{"formula": "Si: silicon with 1 C and 4 O added, structure 72ddc9", "xc": "PBEsol", "total energy change from the initial state [eV]": -4.05}
{"formula": "HfO2: monoclinic HfO2 with 2 Al and 2 H added, and 2 Hf and 1 O removed, in charge state +2, structure 479ea7", "xc": "PBEsol", "total energy change from the initial state [eV]": 0.27}